Formula & Symmetry & Case & expt. & Method & Result \\
\hline
In$_{3}$CdCs & I4mm & - & - & r2SCAN+rVV10 & shear modulus 16 GPa; Young's modulus 41 GPa \\
hexagonal ditantalum nitride & P$\bar{3}$1m & - & Ta2N (P63/mmc): cohesive energy 7.98 eV per atom (atomization enthalpy at 298 K, thermochemical cycle); Ta2N (phase not stated): density 15.46 g/cm³ (300 K) & DFT-r2SCAN & density 15.67 g/cm³; energy above competing phases -108 meV/atom; cohesive energy 7.94 eV/atom; states at Fermi level 0.29 per eV per atom \\
MoCr$_{3}$La$_{2}$Sr$_{2}$O$_{12}$(111) surface & C2/m & - & - & DFT-r2SCAN & surface energy 1.43 J/m2 \\
MnPtZn2 & Pmmn & - & - & DFT-r2SCAN & bulk modulus 140 GPa \\
FeMg$_{3}$O$_{4}$ & C2/m & - & - & r2SCAN+U with the gap of HSE06, with independent particles & film's extinction coefficient k at 365 nm 0.01; film's refractive index n at 365 nm 1.90 \\
V5C2 & C2/c & - & - & DFT-r2SCAN & phonon-limited resistivity at 300 K 74.4 μΩ cm \\
Ti$_{3}$Sc$_{2}$Si$_{4}$ & P2$_{1}$/c & - & - & DFT-r2SCAN & shear modulus 91 GPa; Young's modulus 220 GPa \\
Hf2Ni2P3 & C2/m & (100) surface, no spin & - & DFT-r2SCAN & work function 4.71 eV \\
BaLiP & P$\bar{6}$m2 & - & - & DFT-r2SCAN & formation energy -1.07 eV/atom \\
iridium trioxide (IrO$_{3}$) & R$\bar{3}$c & - & - & DFT-r2SCAN & volume 10.6 Å³/atom \\
GaCdAgTe$_{3}$ & C222 & temperature: 300 & - & DFT-HSE06 & lattice thermal conductivity in its best direction at 300 K by the Boltzmann equation in HSE06 2.24 W/(m K); mean lattice thermal conductivity with one isotope of each element at 300 K by the Boltzmann equation in HSE06 2.11 W/(m K); share of the heat-carrying phonons' scattering that is by four-phonon collisions at 300 K by the Boltzmann equation in HSE06 19.4 %; free path beyond which half of the heat is carried at 300 K by the Boltzmann equation in HSE06 98.2 nm; lattice thermal conductivity along a at 300 K by the Boltzmann equation in HSE06 2.24 W/(m K); lattice thermal conductivity along b at 300 K by the Boltzmann equation in HSE06 1.94 W/(m K) \\
AlV$_{4}$C$_{3}$ MAX phase & - & - & - & DFT-r2SCAN & resistivity at 300 K of a square wire 8 nm wide in r2SCAN, with any correction for spin-orbit coupling 44.7 μΩ cm; Drude lifetime of the electrons at 300 K in r2SCAN, with any correction for spin-orbit coupling 20.9 fs; phonon-limited resistivity at 77 K by Ziman's formula in r2SCAN, with any correction for spin-orbit coupling 1.96 μΩ cm; plasma energy in r2SCAN, with any correction for spin-orbit coupling 2.51 eV; rise of the phonon-limited resistivity with temperature at 300 K in r2SCAN, with any correction for spin-orbit coupling 0.462 % per K; ratio of the highest to the lowest resistivity by direction in r2SCAN, with any correction for spin-orbit coupling 3.65 \\
KPt2Se3 & R-3m & - & - & DFT-r2SCAN & density 7.16 g/cm³; energy above competing phases -58 meV/atom; cohesive energy 4.05 eV/atom \\
Sc$_{3}$P$_{2}$S(105) surface & Immm & - & - & DFT-r2SCAN & surface energy 0.99 J/m2 \\
Au$_{13}$Li$_{3}$(111) surface & Amm2 & - & - & DFT-r2SCAN & surface energy 0.84 J/m2 \\
AlCd$_{2}$AgS$_{4}$ & I$\bar{4}$2m & - & - & DFT-HSE06 & theoretical band gap 2.48 eV \\